Calculated properties

SrPbMg2O2S2 (P3m1, No. 156) | rVV10 (remark: doubtful) | orientationally averaged effective hole mass (harmonic average): 1.736 mₑ
NbPtIr4 (F-43m, No. 216) | PBEsol | mean density of states in a window of roughly ±0.2 eV centred on EF: 1.164 states/eV per atom | shear modulus (VRH average): 117.1 GPa | Young's modulus (Voigt–Reuss–Hill average): 311.8 GPa | second-order elastic constant C11: 440.0 GPa | second-order elastic constant C12: 241.0 GPa | second-order elastic constant C44: 130.6 GPa
CaHf2Pt3 (P4/mmm, No. 123) | PBEsol | second-order elastic constant C33: 184.4 GPa | second-order elastic constant C44: 32.95 GPa | directionally averaged bare plasma frequency: 4.986 eV | ħω_p,ab: 5.604 eV | intraband plasma energy for polarisation parallel to the c axis: 3.432 eV | direction-averaged resistivity scaling figure of merit (ρ0λ): 11.54 10⁻¹⁶ Ω m²
LaIrNi (P-6m2) | PET-OMat-S (machine-learned potential) | B0: 110 GPa
Ni3Ge (P63/mmc, No. 194), uniaxial [1-100] strain of +2.4% | LDA | mean density of states in a window of roughly ±0.2 eV centred on EF: 0.655 states/eV per atom | strain energy: 4.604 meV/atom | axial stress under uniaxial loading (tensile positive): 5.719 GPa
ZrCoNiSi2 (I-4m2, No. 119), uniaxial [001] strain of +1% | AM05 | mean density of states in a window of roughly ±0.2 eV centred on EF: 0.780 states/eV per atom | highest spin magnetic moment among all atomic sites: 0.000 Bohr magnetons | strain energy: 0.728 meV/atom | axial stress under uniaxial loading (tensile positive): 1.898 GPa
ordered BaGa1.5Al0.5 (Cm, No. 8) | PBEsol+D3(BJ) | mean density of states in a window of roughly ±0.2 eV centred on EF: 0.500 states/eV per atom
La2InSi2 (Immm, No. 71) | r2SCAN+D3(BJ) | ΔEf: -0.73 eV/atom